Calculated properties

When the (11-20) surface plane of ordered Ga0.4Al0.6As0.8Sb0.2 in R3m (film 4.1 angstroms in thickness) is calculated with PBEsol, the ionization potential is 5.35 eV.